| Formula | Case | Method | Remark | Result |
|---|---|---|---|---|
| bare anatase TiO2(101) | Cl atom (bonded to Mo; one of 2 alike) of intact adsorbed MoOCl4, coverage 0.86 per nm² | r2SCAN ΔSCF on r2SCAN+rVV10 geometries | not checked against measurements; partly dissociated, with a bond stretched by over 18%; at best metastable, as a reacted form is lower | initial-state part of the Cl 2p3/2 shift (relative to Cl bonded to Mo in gaseous MoOCl4) -0.49 eV |
| bare Cu(111) | Cl atom (bonded to Al; Cl-Al 2.08 Å) of intact adsorbed Al2Cl6, coverage 1.14 per nm² | r2SCAN ΔSCF on r2SCAN+rVV10 geometries | not checked against measurements; partly dissociated, with a bond stretched by over 18%; at best metastable, as a reacted form is lower | initial-state part of the Cl 2p3/2 shift (relative to Cl bonded to Al in gaseous Al2Cl6, after adding the adsorbate-free surface's work function) -0.62 eV |